Simulation summary

Task: estimate the r2SCAN+rVV10 with independent particles and HSE06's gap, where absorption reaches 1 per μm result for Ge2ICl3 (Cm).
Answer: E(α = 1 μm⁻¹) 1.68 eV

Q: What does r2SCAN with independent particles and HSE06's gap, at long wavelengths give for Li2B2S5 (Cmcm)?
A: The long-wavelength birefringence in the independent-particle approximation is 0.428 and the long-wavelength refractive index (IPA) is 2.05.

Q: What does r2SCAN meta-GGA give for LiMgPd2Sb2 (P-4m2)?
A: The volume per atom is 20.2 A^3/atom.

Q: What does HSE06 hybrid DFT give for Pd2SnWS4 (I-42m)?
A: The computed band gap Eg is 0.46 eV.

Task: estimate the r2SCAN meta-GGA result for TiCuSiAs (P4/nmm).
Answer: electrical resistivity due to phonon scattering at 300 K in the direction of highest conductivity, calculated with r²SCAN 18.49 uOhm cm

Task: estimate the r2SCAN meta-GGA result for orthorhombic BeSiN2.
Answer: electron density-of-states effective mass 0.78 m₀, smallest principal value of the conduction-band effective mass tensor 0.36 m₀, largest principal value of the conduction-band effective mass tensor 0.60 m₀, energy separation to the next conduction band at the CBM 0.62 eV, m*_DOS,h 2.47 m₀ and mh* along the lightest direction 1.00 m₀

Task: estimate the HSE06 hybrid DFT result for K2AuNbO4 (Amm2).
Answer: computed band gap Eg 3.03 eV

Task: estimate the r2SCAN meta-GGA result for Ta2BeB2 (P4/mbm).
Answer: heat of formation -0.55 eV per atom

Task: estimate the DFT (PBEsol) result for Sr3SnGeN2 (P2_1/m).
Answer: minimum plasma frequency over all directions 0.52 eV, highest Drude plasma frequency along any direction 4.56 eV, root-mean-square band velocity at EF 5.53 10⁵ m/s, resistivity × mean free path (ρλ) 38.9 10⁻¹⁶ Ω m², minimum ρλ over the transport axes 13.6 10⁻¹⁶ Ω m² and (ρλ)_max (worst axis) 924.3 10⁻¹⁶ Ω m²

Task: estimate the r2SCAN meta-GGA result for RbMg2Sb2 (I4/mmm).
Answer: magnetization M 0.00 μB per atom

Q: What does the free ion's multiplets give for DyHS (P-6m2)?
A: The free-ion μ_eff of the f ion at 300 K is 10.6 μ_B.

Task: estimate the HSE06 hybrid DFT result for ZnBe4S5 (P2_1).
Answer: volume per atom 15.3 A^3/atom

Q: What does HSE06 hybrid DFT give for SnWO4 (Cc)?
A: The computed band gap Eg is 3.33 eV.
Measurements on SnWO4 (β, P213) find an optical gap of 2.91 eV (powder, microcubes).

Task: estimate the r2SCAN meta-GGA result for WAsSe (Amm2).
Answer: computed smallest valence-to-conduction band separation at the same k-point 0.77 eV

Task: estimate the r2SCAN meta-GGA result for ZnSb2O6 (P-31m).
Answer: heat of formation -1.52 eV per atom

Q: What does r2SCAN+D4, averaged at 300 K give for HfSeS2 (Pm)?
A: The average effective mass of holes is 1.50 m₀.

Q: What does HSE06 hybrid DFT give for SrBeAsH (P3m1)?
A: The computed smallest valence-to-conduction band separation at the same k-point is 3.09 eV, the mass per unit volume is 4.42 g/cm^3 and the energy above the lowest-energy combination of other phases is -89 meV atom⁻¹.

Q: What does r2SCAN meta-GGA give for Na2TeO4 (Cmmm)?
A: The mass per unit volume is 3.90 g/cm^3, the energy above the lowest-energy combination of other phases is 47 meV atom⁻¹ and the E_coh is 3.77 eV per atom.
Measurements on Na2TeO4 (orthorhombic, Pbcn) find a density of 4.28 g/cm³ (measured density).

Q: What does Boltzmann equation in PBEsol give for SrTh2N2F4 (I4/mmm) (temperature: 300)?
A: The directionally averaged lattice thermal conductivity κl at 300 K from the phonon BTE with PBEsol force constants is 6.07 W/(m K).

Task: estimate the r2SCAN+rVV10 result for In2TaCl6 (I4/mmm).
Answer: magnetization M 0.00 μB per atom

Q: What does r2SCAN+rVV10 give for rocksalt LiCl (Fm-3m)?
A: The lowest optical phonon frequency at Γ is 208 cm-1 and the highest Γ-point phonon frequency including LO–TO splitting is 409 cm-1.

Task: estimate the HSE06 hybrid DFT result for Rb2Li2GeO4 (P-1).
Answer: computed smallest valence-to-conduction band separation at the same k-point 5.31 eV, mass per unit volume 3.92 g/cm^3 and energy above the lowest-energy combination of other phases -26 meV atom⁻¹

Q: What does r2SCAN meta-GGA give for PtInSn (F-43m)?
A: The heat of formation is -0.56 eV per atom.

Q: What does r2SCAN meta-GGA give for Ni5Be2H2 (I4/mmm)?
A: The electrical resistivity due to phonon scattering at 300 K in the direction of highest conductivity, calculated with r²SCAN is 5.36 uOhm cm, the maximum-to-minimum directional resistivity ratio from the r²SCAN functional is 2.07, the ρph(77 K) from Ziman's resistivity formula is 0.58 uOhm cm, the r2SCAN phonon-limited TCR at 300 K is 0.486 % per K, the electron transport lifetime τtr at 300 K (Drude model, r2SCAN) is 32.7 fs and the Drude plasma frequency calculated with r2SCAN is 4.81 eV.